| Compound | Case | Method | Remark | Result |
|---|---|---|---|---|
| α-Al₂O₃(0001) (initially bare) at a coverage of 5.1 HCl/nm² | A = 1.37 nm² per surface cell | r2SCAN+rVV10 | from a provisional projection | initial-state average ICOHP of the back bonds to Al left unbroken, for surface O that gains 1 added H neighbours -5.83 eV; back-bond strength as mean ICOHP after modification, intact O–Al bonds of surface O bonded to 1 added H -4.00 eV |
| aluminum (110) surface, bare before adsorption, with 2.2 × 10¹⁴ N atoms/cm² adsorbed | A = 0.90 nm² per surface cell | r2SCAN+rVV10 | a rebuilt layer, which a real surface needn't reach; from a provisional projection | pre-modification mean ICOHP of the Al-Al back bonds that survive, at surface Al that becomes bonded to 1 added N -1.82 eV; average back-bond ICOHP to Al after surface modification (unbroken bonds, surface Al with 1 added N) -1.57 eV |
| initially bare AlN(10-10), after adsorbing 3.2 HF per nm² | 0.93 nm² cell | r2SCAN+rVV10 | from a provisional projection | initial-state average ICOHP of the back bonds to Al left unbroken, for surface N that gains 1 added H neighbours -6.81 eV; back-bond strength as mean ICOHP after modification, intact N–Al bonds of surface N bonded to 1 added H -5.52 eV |
| initially bare NiAl(110), after adsorbing 8.7 N per nm² | 0.92 nm² cell | r2SCAN+rVV10 | a rebuilt layer, which a real surface needn't reach; from a provisional projection; r2SCAN+rVV10's magnetism here may be an artefact; this coverage is unstable against its neighbours, or a lower structure was missed | initial-state average ICOHP of the back bonds to Al left unbroken, for surface Ni that gains 1 added N neighbours -1.40 eV; back-bond strength as mean ICOHP after modification, intact Ni–Al bonds of surface Ni bonded to 1 added N -1.27 eV |
| Cl adsorbed on clean RuAl(110), coverage 12.0 nm⁻² | A = 1.00 nm² per surface cell | r2SCAN+rVV10 | a rebuilt layer, which a real surface needn't reach; from a provisional projection; r2SCAN+rVV10's magnetism here may be an artefact | initial-state average ICOHP of the back bonds to Al left unbroken, for surface Ru that gains 1 added Cl neighbours -1.92 eV; back-bond strength as mean ICOHP after modification, intact Ru–Al bonds of surface Ru bonded to 1 added Cl -1.78 eV |